According to DFT-HSE06, BaSi₄O₉ (space group Ama2) has a magnetic moment of 0.00 μB per atom. At the r2SCAN+rVV10 level, Be₂AlPN₄ (space group Pmn2₁) shows a magnetic moment of 0.00 μB per atom. At the DFT-r2SCAN level, Ca2PtSi3 (space group Fmmm) shows a magnetic moment of 0.00 μB per atom. According to DFT-r2SCAN, GeWSiN₄ (space group R3m) has a magnetic moment of 0.00 μB per atom. According to DFT-r2SCAN, Sc3Zr6C8 (space group P3m1) (remark: the magnetic order is undecided) has a magnetic moment of 0.05 μB per atom. According to DFT-r2SCAN, VBO₄ (space group I4̄) has a magnetic moment of 0.00 μB per atom. According to DFT-r2SCAN, Mg₃Si₂ (space group P4/mbm) has a magnetic moment of 0.00 μB per atom. At the DFT-PBEsol level, MAB phase Mo2AlB2 (space group Cmmm) shows a magnetic moment of 0.00 μB per atom. According to DFT-r2SCAN, rocksalt zinc oxide has a magnetic moment of 0.00 μB per atom. Measurements on ZnO (P63mc) find a saturation moment per atom of 0.0045 μB (298 K, defect-induced, 480 nm sputtered oxygen-tuned film; thicker films diamagnetic, SQUID magnetometry). According to DFT-r2SCAN, Ca₃Sn₂O₇ (space group Pnma) has a magnetic moment of 0.00 μB per atom. According to DFT-r2SCAN, Rb3Rh3Sn4O14 (space group P1) has a magnetic moment of 0.00 μB per atom. According to r2SCAN+rVV10, Mg5Sc10Zr2Te21Se3 (space group P3m1) has a magnetic moment of 0.00 μB per atom. According to r2SCAN+rVV10, Li₈Ba₃Ca₃Si₄N₁₂ (space group P2) has a magnetic moment of 0.00 μB per atom. At the r2SCAN+U level, W2SiO6 (space group Pnma) shows a magnetic moment of 0.00 μB per atom. According to DFT-r2SCAN, Na₃Er₂IrS₆ (space group C2/m) (remark: 4f moments left out) has a magnetic moment of 0.00 μB per atom. According to r2SCAN+rVV10, Sn2SbTe (space group R-3m) has a magnetic moment of 0.00 μB per atom.